First-principles data

crystal  symmetry  case  theory  remark  surface energy γ [J m-2]
HfRhBi (001) surface  Pnma  -  r2SCAN+rVV10  -  1.19
ZnSi2PN5 (110) surface  Cmc21  -  DFT (r2SCAN)  -  1.94
PbPt6O8 (111) surface  Pm-3  -  DFT (r2SCAN)  -  1.17
TiReC2 (20-23) surface  P63/mmc  -  DFT (r2SCAN)  -  2.01
AlWO4 (010) surface  Pmn21  -  r2SCAN+U  -  1.01
Li4CuGa2  R-3m  (20-25) surface  DFT (r2SCAN)  -  0.81
SrNiCuP2  I-4m2  (104) surface, no spin  DFT (r2SCAN)  -  0.77
Hg2AuPO4  Pbam  (110) surface  DFT (r2SCAN)  -  0.42
Zn10Ni3O16  C2/m  (10-1) surface, no spin  DFT (r2SCAN)  may be polar  1.20
Sb2O(SO4)2 (001) surface  C2/c  -  DFT (r2SCAN)  -  0.16
La3In2Ga3O12 (100) surface  Ia-3d  -  DFT (r2SCAN)  may be polar  1.81
NaLi2Ga (331) surface  Fm-3m  -  DFT (r2SCAN)  -  0.55
Tl2Cd2O3  P21/c  (11-1) surface  DFT (r2SCAN)  -  0.21
V3WN4 (20-21) surface  P-6m2  -  DFT (r2SCAN)  -  2.95
LuS2  Pnma  (010) surface  r2SCAN+rVV10  -  0.76
orthorhombic ZnSiN2 (120) surface  Pna21  -  DFT (r2SCAN)  -  2.22
Al3BS6 (110) surface  Pc  -  DFT (r2SCAN)  may be polar  0.48
Zn3Be2Te5  C2  (30-1) surface  DFT (r2SCAN)  -  0.36
InAl4N5  Cmc21  (510) surface  r2SCAN+rVV10  -  2.35
In3S4 (201) surface  C2/m  -  DFT (r2SCAN)  -  0.22
LiMg2AlS4  I-4  (103) surface  DFT (r2SCAN)  -  0.81
V3W  Fm-3m  (221) surface  DFT (r2SCAN)  -  2.92
trirutile Cr2WO6 (110) surface  -  alternative termination  r2SCAN+U  -  1.34
(SF3)(BF4)  P-3  (10-11) surface  r2SCAN+rVV10  -  0.04
Ti2FeNiSn2 (110) surface  P-4m2  -  DFT (r2SCAN)  -  1.70
1T-TaS2 (0001) surface  P-3m1  -  r2SCAN+rVV10  -  0.20
TlGeTe2  I4/mcm  (110) surface  r2SCAN+rVV10  -  0.33
K2MgTiSi2  P-4m2  (001) surface  DFT (r2SCAN)  -  0.14
Ba3GaTe4I (112) surface  I4/mcm  -  DFT (r2SCAN)  -  0.28
La2BiO2 (310) surface  Cmcm  -  DFT (r2SCAN)  -  0.81
ZrSnTe3 (001) surface  P21/m  -  DFT (r2SCAN)  -  0.03
ReB3 (20-23) surface  P-6m2  -  DFT (r2SCAN)  -  3.18